PBEsol gives ordered Cd<sub>0.25</sub>Zn<sub>0.75</sub>O(11-20) (space group P3m1) (d<sub>slab</sub> = 8.2 Å) an E<sub>surf</sub> of 0.86 J m⁻².
r2SCAN predicts that Al substituting for Ge (site 3 of 3) in Ge3Si3N8 (space group Pm) (1 in 6) (remark: doubtful: the moment doesn't fit the electron count, so bands are partly filled on this k-mesh) has a total spin magnetic moment of the cell of 0.757 μ_B and a largest on-site spin moment of 0.204 μ_B.
PBE predicts that HfZrCN(100) (space group Pmn2<sub>1</sub>) (d<sub>slab</sub> = 6.4 Å) has a D(E) averaged from about 0.2 eV below to about 0.2 eV above E<sub>F</sub> of 0.527 states/eV per atom.
PBEsol predicts that NiAs-type PtSn (space group P6<sub>3</sub>/mmc) has a computed band gap of 0.00 eV. When it is measured, the band gap is 0 eV (B8_1, a metal, no gap).